According to PBEsol, Hg4BeSe5 [I-4, tetragonal] (+2% (001) biaxial strain) has a cell volume per atom of 26.1 Å^3/atom.

At the PBEsol level, Zn3Be2Se4Te [R3m, rhombohedral] ((11-20) in-plane biaxial strain of -3%, no out-of-plane cell relaxation) (remark: without LO-TO splitting) shows a highest Γ-point phonon frequency of 583 cm⁻¹.

According to r2SCAN, ZnAgAu5 [P4/mmm, tetragonal] has a computed electronic band gap of 0.00 eV.

According to HISS, Pt2CsFr3H4 [Amm2, orthorhombic] has a computed Eg^dir of 2.290 eV.